DFT results

compound & symmetry & method & remark & result \\
\hline
Ti₂O₃(011̄2)/Cu(110) interface, fit 2 & - & r2SCAN+rVV10 & - & work of separation 1.58 J/m^2; shortest film–substrate distance 2.00 Å; V_CPD -1.67 eV \\
Ra(110)/Ta₅Ge₃(110) interface & - & r2SCAN+rVV10 & - & work of separation 1.85 J/m^2; shortest film–substrate distance 3.21 Å; V_CPD -2.39 eV \\
Cu₆Sn₅(001)/tetragonal ZrO₂(100) interface & - & r2SCAN+rVV10 & this method failed a lab check: work of separation & work of separation 1.12 J/m^2 \\
Fe₅Ir₃ & Cmmm & DFT (r2SCAN) & the crystal is unstable & energy liberated by reaction with solid Al 1.96 eV per Al atom \\